First-principles data

r2SCAN meta-GGA gives a freestanding 1.84 nm (111) film of cobalt silicide CoSi2 (Fm-3m, #225) (18 atomic layers, both faces Si-terminated and cut 0.77 Å above the next Co layer, 300 K, current along [1-21]) (remark: not checked against measurements) a ballistic conductance normalised to width of 19.3 G₀/nm, a ballistic electrical conductance divided by cross-section area of 0.813 ×10¹⁵ S/m², an area-normalized ballistic conductance relative to bulk of 1.00 and an electrical conductivity normalized to the bulk value for the same constant relaxation time of 0.776. scalar-relativistic r2SCAN gives an isolated system of one neutral sulfur atom and one neutral thallium atom (lowest electronic state found, classical scattering by the repulsive part of the potential, S striking Tl at rest, by laboratory energy) (remark: not checked against measurements) a nuclear stopping cross-section Sn(E) at E = 116 eV of 118 eV Å², a nuclear stopping cross-section Sn(E) at E = 347 eV of 219 eV Å², a nuclear stopping cross-section Sn(E) at E = 1157 eV of 397 eV Å² and a nuclear stopping cross-section Sn(E) at E = 3471 eV of 605 eV Å². r2SCAN ΔSCF on r2SCAN+rVV10 geometries gives a surface Zr atom (bonded to 6 O, and to Cl of the adsorbate; 1.3 Å below the adsorbate-free surface's top heavy atom; one of 2 alike) beside reacted Cl2 (split into Cl (on O) and Cl (on Zr)) on clean m-ZrO2(-111) (coverage 0.75 per nm²) (remark: its lab check passed, but had no case like this; other products may be lower; less sure for a transition metal in a compound) a Zr 3d5/2 core-level shift with respect to the substrate line of 0.08 eV, an initial-state term of ΔEB(Zr 3d5/2) relative to the substrate line of 0.07 eV and a screening component of the substrate-referenced zirconium 3d5/2 binding-energy shift of 0.01 eV. r2SCAN + Boltzmann transport predicts that clean, flat face-centered cubic Ir(100) surface (118 Å² surface cell) (remark: this method missed its lab check) has a degree of diffuse electron scattering, 1 - p (0 when purely specular) of 0.267, a one surface's contribution to (ρ − ρ0)d in a thick film of 1.98 μΩ cm nm, a surface diffuseness 1 − p of the unrelaxed structure (0 = fully specular) of 0.288 and a surface-scattering contribution to the resistivity–thickness product per surface, thick-film limit, for fully diffuse scattering (p = 0) of 7.41 μΩ cm nm. DFT (PBEsol) gives the Lu-Ni compound LuNi (Pnma, #62) (r2SCAN structure, axes b < c < a) a vF (Fermi-surface average) of 4.44 ×10⁵ m/s. HSE06 on r2SCAN geometries gives a Ga atom (neighbours O at 1.84, 1.87, 1.90 and 1.98 Å; nearest metal In at 2.96 Å; 4.84 Å from the defect) at an O vacancy holding one H (charge 0; as H on metal; the missing O was bonded to 3 Ga; nearest metals Ga at 1.6 Å, Ga at 1.9 Å, Ga at 2.3 Å, Ga at 3.4 Å and Ga at 3.6 Å) in amorphous In-Ga-O with In:Ga = 1:5 (remark: a learned potential made the glass; this form is never the stable one in HSE06) a local s spin magnetization inside the PAW sphere of 0.005 electrons, a p component of the local spin magnetization in the PAW sphere of 0.006 electrons and a spin-up minus spin-down d occupation in the atom's PAW sphere of 0.005 electrons. CCSD(T)//ωB97X-D3(BJ) gives the gas-phase dissociative electron attachment e⁻ + SH(NMe2) → SH⁻ + NMe2 (remark: not checked against measurements) a thermochemical threshold Eth(0 K) of 0.27 eV. harmonic transition-state theory on RPBE//rev-vdW-DF2 gives the decomposition of adsorbed MoF to Mo and F adatoms on Mo(110) precovered with 8.9 × 10¹⁴ C atoms/cm² (1.12 nm² cell) (remark: the surface itself rearranges; the layer rearranges into a higher form than its reference, and a lower one may exist; the layer has a lower arrangement that the search missed; the barrier may be too high, as the path starts above the reactants' lowest state; may include a further rebuilding of the surface; the barrier may be too low, as DFT didn't follow the whole path) a log10 kf(200 °C) in s⁻¹ of 2.3, a log10 kf(300 °C) in s⁻¹ of 4.0 and a log10 kf(400 °C) in s⁻¹ of 5.3.